First-principles data

At the r2SCAN+rVV10 level, Mg2HgS3 (space group Cmc2_1) (remark: without LO-TO splitting) shows a maximum zone-center phonon frequency (no LO-TO splitting) of 360 cm-1.